## CuSnO2 (P4mm), sheet, 1 layer
rev-vdW-DF2 results
remark: doubtful
work function: 5.33 eV

## SnMoS2Se2 (Cm, #8), free-standing 2D crystal, number of layers: 2
LDA results
work function: 5.74 eV

## YNbSe4 (P2/m, #10), free-standing 2D crystal, number of layers: 2
PBE+D3(BJ) results
work function: 5.71 eV

## orthorhombic OsB2 (Pmmn), (100) surface, 7.2 Å film
r²SCAN results
work function: 5.10 eV

## ordered FeSe0.5Te0.5 (P4mm, #99), free-standing 2D crystal, 1-layer slab
LDA results
remark: doubtful
work function: 4.42 eV

## BaAgAs (P63/mmc, #194), (11-20) facet, 6.8 Å slab
LDA results
work function: 3.85 eV

## NiAs-type nickel bismuthide, (11-20) facet, 6.2 Å slab
GGA-PBEsol results
work function: 4.44 eV

## IrCu (R-3m, #166), (11-20) facet, 4.0 Å slab
r²SCAN results
work function: 4.42 eV

## Ti2InC MAX phase, (11-20) facet, 6.2 Å slab
GGA-PBE results
work function: 3.13 eV

## CsCl-type AlRu, (110) facet, 8.4 Å slab
LDA results
work function: 4.93 eV

## L11 CoPt (R-3m), (11-20) surface, 5.3 Å film
GGA-PBEsol results
work function: 4.98 eV

## TaNbCN (R3m, #160), (11-20) facet, 9.4 Å slab
GGA-PBE results
work function: 3.93 eV

## Fe2RhCo (P4/mmm, #123), (110) facet, 8.2 Å slab
GGA-PBEsol results
work function: 4.92 eV

## W5Mo2 (Fmmm), (100) surface, 6.3 Å film
r²SCAN results
remark: doubtful: the cells may differ in a second way, such as a distortion that only some of them made, so their differences needn't come from the stated change
work function: 4.23 eV

## alpha-MoB2 (P6/mmm), (11-20) surface, 7.5 Å film
r²SCAN+SOC results
work function: 5.25 eV

## Hf3Ge2 (P4/mbm, #127), (100) facet, 7.1 Å slab
r²SCAN results
work function: 3.91 eV

## B2 AlPt (Pm-3m), (110) surface, 8.7 Å film
GGA-PBE results
work function: 4.60 eV

## 3R-NbS2 (R3m), sheet, 1 layer
PBE+D3(BJ) results
work function: 6.04 eV

## CuGaAl (F-43m, #216), (110) facet, 10.1 Å slab
LDA results
work function: 4.80 eV

## TiWAl (Fmm2, #42), (001) facet, 14.0 Å slab
GGA-PBEsol results
work function: 4.53 eV

## TiMoP2 (Imm2, #44), (010) facet, 6.6 Å slab
GGA-PBEsol results
work function: 4.46 eV

## NbMoSe4 (Cm, #8), free-standing 2D crystal, number of layers: 3
LDA results
work function: 5.82 eV

## Zr2CN (P4/mmm, #123), (110) facet, 11.5 Å slab
r²SCAN+SOC results
work function: 2.75 eV

## ThReB4 (Cmmm, #65), (010) facet, 4.8 Å slab
GGA-PBEsol results
work function: 3.30 eV

## CoNiGeSi (P21, #4), (100) facet, 13.5 Å slab
r²SCAN results
work function: 4.84 eV

## GaAl4, (001) film, about 12 Å thick ({311} on the underlying cubic axes)
MS2 results
work function: 4.11 eV

## Hf3S4 (C2/m, #12), (001) facet, 5.6 Å slab
GGA-PBEsol results
work function: 3.70 eV

## orthorhombic PtSi (Pnma), (100) surface, 8.4 Å film
optB88-vdW results
work function: 4.99 eV
experiment: PtSi (Pnma): work function = 5.4 eV (approximate mid-value of reported values)

## corundum-type vanadium(III) oxide (R-3c, #167), (0001) facet, 7.2 Å slab
GGA-PBE results
work function: 3.27 eV
experiment: V2O3 (R-3c): work function = 4.9 eV (photoemission spectroscopy)

## NiAs-type CrSb (P63/mmc), (10-10) surface, 3.4 Å film
GGA-PBEsol results
work function: 4.79 eV

## NbMoAs2 (P-6m2, #187), (11-20) facet, 6.3 Å slab
GGA-PBEsol results
work function: 4.23 eV

## Co3Au (Pm-3m, #221), (111) facet, 4.2 Å slab
GGA-PBEsol results
work function: 5.22 eV